We ran MACE-MPA-0+D3(BJ) (machine-learned potential) on GeH₃BCl₅NSi [P2₁/m] and found that its wavenumber of the lowest-lying optical phonon at the Brillouin zone centre (negative if imaginary) is 14.33 cm^-1. When Al₄Li₃RbH₄ [Pm] is calculated with ωB97X, the computed E_gap is 4.11 eV. We ran HSE06 hybrid DFT on Au₆MnTi [C2/m] and found that its V/N is 17.2 A^3/atom. When GaIn₄As₃Sb₂ [Imm2] is calculated with HSE06 hybrid DFT, the computed E_gap is 0.00 eV. When AlGaNi₂CoFeTi₂ [Pmm2] is calculated with r2SCAN meta-GGA, the V/N is 12.5 A^3/atom. When Sn₃Cr [I4/mmm] is calculated with HSE06 hybrid DFT, the V/N is 24.2 A^3/atom. We ran DFT (PBEsol) on Au6InSn [Fmmm] and found that its V/N is 18.7 A^3/atom. When SnCuNiPd [Pmmm] (shear strain of +1.2% between the [001] and [010] directions) is calculated with r2SCAN meta-GGA, the wavenumber of the lowest-lying optical phonon at the Brillouin zone centre (negative if imaginary) is 111.8 cm^-1.